First-principles data

alpha-quartz SiO2 in P3221, As on Si's site next to Hf on Si's site, charge +1 by r2SCAN meta-GGA => Q_O (Bader, single atom at r = 3.2 Å from the defect centre) -1.42 e, Q_Si (Bader, single atom at r = 3.5 Å from the defect centre) 3.23 e, Q_Si (Bader, single atom at r = 3.7 Å from the defect centre) 3.22 e, Q_Si (Bader, single atom at r = 3.8 Å from the defect centre) 3.22 e, average Bader charge of 2 Si atoms 4.1 Å from the defect center 3.22 e, Q_O (Bader, single atom at r = 4.2 Å from the defect centre) -1.61 e
non-crystalline HfO2 carrying 6.7 OH per nm² of surface, surface O atom (bonded to 3 Hf, and to Hf of the adsorbate; 3.7 Å below the adsorbate-free surface's top heavy atom; one of 2 alike) beside intact adsorbed HfF4, adsorption density 0.84 nm⁻² by r2SCAN on r2SCAN+rVV10 geometries (remark: one small patch, and a learned potential made the glass) => ground-state partial charge on O from Bader analysis -1.35 e, Bader charge of O with the core hole (hole charge included) -0.81 e, highest minus lowest initial-state O 1s core-level shift (CLS) among like atoms 0.11 eV
hydroxylated (-111) surface of monoclinic ZrO2 with 4.5 bridging OH groups per nm², surface O atom (bonded to 3 Zr, and to Zr of the adsorbate; 0.8 Å below the adsorbate-free surface's top heavy atom) beside the adsorbed product of the step O-H* + ZrCp(NMe2)3 → O-Zr(C5H5)(NMe2)2* + HNMe2, adsorption density 0.75 nm⁻² by r2SCAN on r2SCAN+rVV10 geometries (remark: the product may have lower forms) => ground-state partial charge on O from Bader analysis -1.36 e, Bader charge of O with the core hole (hole charge included) -0.84 e
alpha-Al2O3 in R-3c, nearest-neighbor O_i–Si_Al pair, defect charge of +1 by r2SCAN meta-GGA => Q_O (Bader, single atom at r = 0.8 Å from the defect centre) -0.83 e, Q_O (Bader, single atom at r = 1.8 Å from the defect centre) -1.63 e, q_Bader(O) for one atom 1.9 Å from the defect center (lower of 2 distinct values at this distance) -1.66 e, O QTAIM charge (single atom, 1.9 Å from the defect centre, higher-valued of 2 site types there) -0.93 e, Q_O (Bader, single atom at r = 2.1 Å from the defect centre) -1.66 e, Q_O (Bader, single atom at r = 2.2 Å from the defect centre) -1.66 e
InGaZnO4 in P2/m, nearest-neighbor O_i–O_i pair, row-ordered Ga/Zn, charge state -2, at the O site coordinated by 2 Ga (1.89–1.90 Å) and 2 Zn (1.99–2.34 Å) by r2SCAN meta-GGA => q_Bader(O) for one atom 1.3 Å from the defect center (lower of 2 distinct values at this distance) -1.30 e, O QTAIM charge (single atom, 1.3 Å from the defect centre, higher-valued of 2 site types there) -0.73 e, Q_Ga (Bader, single atom at r = 1.3 Å from the defect centre) 1.93 e, Q_O (Bader, single atom at r = 1.7 Å from the defect centre) -0.72 e, Q_Ga (Bader, single atom at r = 2.0 Å from the defect centre) 1.96 e, Q_O (Bader, single atom at r = 2.6 Å from the defect centre) -1.29 e